Calculated properties

Within DFT-r2SCAN, Li2Pb [Fd-3m] (remark: doubtful: it includes the strain energy of another functional's geometry) is found to have a formation energy from the elements of -0.16 eV atom⁻¹. Within PBE+D3(BJ), BiSbSe2 [P3m1] is found to have a formation energy from the elements of -0.27 eV atom⁻¹. Within DFT-PBE, V5Mn2B7 [Cmmm] is found to have a formation energy from the elements of -0.20 eV atom⁻¹. Within r2SCAN+rVV10, Nb3IrSi4 [Pm] (remark: doubtful: it includes the strain energy of another functional's geometry) is found to have a formation energy from the elements of -0.49 eV atom⁻¹. Within DFT-r2SCAN, Mg4SeTe3 [P-4m2] is found to have a formation energy from the elements of -1.15 eV atom⁻¹. Cs4SeS4 [P-43m] was studied in PET-MAD-S 1.6 (machine-learned potential), where its formation energy from the elements equals -0.88 eV atom⁻¹. Within DFT-PBE, Zn3WN4 [P21] (remark: doubtful: it includes the strain energy of another functional's geometry) is found to have a formation energy from the elements of -0.08 eV atom⁻¹. Within DFT-PBE, BaSnF6 [P2/m] is found to have a formation energy from the elements of -2.75 eV atom⁻¹. Ru2PtAgAl4 [R-3m] was studied in DFT (LDA), where its formation energy from the elements equals -0.60 eV atom⁻¹. Within SevenNet-l3i5 (machine-learned potential), B32 LiIn is found to have a formation energy from the elements of -0.27 eV atom⁻¹. Within DFT-r2SCAN, Zr3TaSi8 [C222] is found to have a formation energy from the elements of -0.50 eV atom⁻¹. Within PBE+U, Li4Ti5V3O16 [Cm] is found to have a formation energy from the elements of -3.01 eV atom⁻¹. Within DFT-r2SCAN, Ga4PAs3 [I-42m] is found to have a formation energy from the elements of -0.47 eV atom⁻¹. AuPdIn [F-43m] was studied in PET-OMAD-S (machine-learned potential), where its formation energy from the elements equals -0.11 eV atom⁻¹. Within DFT-r2SCAN, AgInS2 [I4/mcm] is found to have a formation energy from the elements of -0.39 eV atom⁻¹. Within WC, V2SbAsS6 [Cm] (remark: doubtful: it includes the strain energy of another functional's geometry) is found to have a formation energy from the elements of -0.57 eV atom⁻¹.